Calculated properties

According to r2SCAN+rVV10, an unsupported (101) nanosheet comprising 8 cationic layers of orthorhombic Pca21-ZrO$_{2}$ (polar c axis, 1×2 supercell, 1 OH⁻ adsorbed on the positive surface and as many H⁺ on the negative surface per 74 Å² cell) (remark: not checked against measurements) has a mean bond distance from O to its 2 nearest-neighbor cations at the surface the polarization points toward of 2.01 angstrom, a ⟨q$_{Bader}$⟩ of O_2c at the positive polar surface of -1.27 e, a mean bond distance from O to its 3 nearest-neighbor cations at the surface the polarization points toward of 2.14 angstrom, a ⟨q$_{Bader}$⟩ of O_3c at the positive polar surface of -1.33 e, a mean metal–OH distance for OH bonded to 2 metal atoms at the positive polar face of 2.25 angstrom and a mean Bader charge of μ_2-OH on the face at the positive end of the polarization of -0.69 e.